Li2GaAlO4 [C2/m], (010) surface, 5.7 Å film
functional: PBEsol
mean distance to the nearest neighbour: 1.862 Å
distance between the film's outermost nuclei: 4.589 Å
shortest distance between two atoms: 1.752 Å

Fe2PtNi [Pmmm], (110) surface, 4.2 Å film
functional: PBEsol
mean distance to the nearest neighbour: 2.440 Å
distance between the film's outermost nuclei: 2.223 Å
shortest distance between two atoms: 2.407 Å

GST [Cm], (010) slab, 12.0 Å thick film
functional: r²SCAN
mean distance to the nearest neighbour: 2.770 Å
distance between the film's outermost nuclei: 9.684 Å
shortest distance between two atoms: 2.718 Å

Sn₂HfSe₆ [C2/m], two-dimensional structure, 2 ML
functional: PBE+D3(BJ)
mean distance to the nearest neighbour: 2.701 Å
height between the outermost atoms: 9.306 Å
mean spacing of the layers: 6.093 Å

Y2CO [R-3m], (10-10) surface, 4.0 Å film
functional: PBEsol
mean distance to the nearest neighbour: 2.168 Å
distance between the film's outermost nuclei: 4.523 Å
shortest distance between two atoms: 1.831 Å

chromium antimony trisulfide [P3m1], two-dimensional structure, 3 ML
functional: rev-vdW-DF2
mean distance to the nearest neighbour: 2.413 Å
height between the outermost atoms: 24.55 Å
mean spacing of the layers: 9.145 Å

Sr2HfTiO6 [I4/m], (100) surface, 5.6 Å film
functional: PBEsol
mean distance to the nearest neighbour: 2.008 Å
distance between the film's outermost nuclei: 4.759 Å
shortest distance between two atoms: 1.766 Å

Sn₂HfS₆ [R3̄], two-dimensional structure, 2 ML
functional: PBE+D3(BJ)
mean distance to the nearest neighbour: 2.565 Å
height between the outermost atoms: 8.829 Å
mean spacing of the layers: 5.876 Å

B1 lead selenide, (001) slab, 9.2 Å thick film
functional: PBEsol
mean distance to the nearest neighbour: 2.957 Å
distance between the film's outermost nuclei: 5.976 Å
shortest distance between two atoms: 2.925 Å

SrMgScCd [P4mm], (110) surface, 10.4 Å film
functional: LDA
mean distance to the nearest neighbour: 3.003 Å
distance between the film's outermost nuclei: 8.655 Å
shortest distance between two atoms: 2.810 Å

B2 FeCo [Pm3̄m], (110) slab, 6.0 Å thick film
functional: PBE
mean distance to the nearest neighbour: 2.426 Å
distance between the film's outermost nuclei: 4.039 Å
shortest distance between two atoms: 2.388 Å

ReSSe [P3̄m1], two-dimensional structure, 4 ML
functional: PBE+D3(BJ)
mean distance to the nearest neighbour: 2.439 Å
height between the outermost atoms: 22.43 Å
mean spacing of the layers: 6.302 Å